Calculations on Pb5GeSn4 (space group I-4m2) (at 4 GPa) with PBEsol yield a density of states within about 0.2 eV of the Fermi level of 0.181 states/eV per atom.
Calculations on monoclinic HfSnSe2Te2 (space group C2/m) with optB88-vdW yield a formation energy of -0.68 eV/atom.
Calculations on cubic Mg3HgTe4 (space group P-43m) (ε_[001] = +1.5%, uniaxial) with PBEsol yield an energy relative to the unstrained cell of 0.495 meV/atom and a uniaxial stress, positive in tension of 0.322 GPa.
Calculations on Tl2Ga2S3Te (space group P3m1) (at 2 GPa) with LDA yield a lowest optical phonon at the zone centre (negative if imaginary) of 21.27 cm⁻¹.
With HSE06, we obtain for orthorhombic Y2Se3 (yttrium(III) selenide) (space group Fddd) (cell parameters taken from Y2S3) (remark: without LO-TO splitting) a highest zone-center phonon frequency of 256 cm-1.
Calculations on rhombohedral Mg2Al3InSe8 (space group R-3m) with r2SCAN yield a formation energy of -1.06 eV/atom.
Calculations on cubic NiAlGe (space group F-43m) (external pressure of 4 GPa) with LDA yield a density of states within about 0.2 eV of the Fermi level of 0.323 states/eV per atom and a mean Fermi velocity of 9.240 10⁵ m/s.
Calculations on monoclinic Ca2La4Co3Ni (space group Cm) with PBEsol yield a bulk modulus of 37 GPa.